DFT results

[HSE06 hybrid DFT] Hf3Co4Ge2Si2 (C2/m), Sc substituting for Hf (6-fold site), 1 in 9: near-Fermi-level density of states (DOS, window half-width ≈ 0.4 eV) = 0.358 states/eV per atom
[vdW-DF2] rhombohedral BeHgZn2S4 (R3m), (11-20) slab, 5.6 Å film: calculated direct band gap = 1.917 eV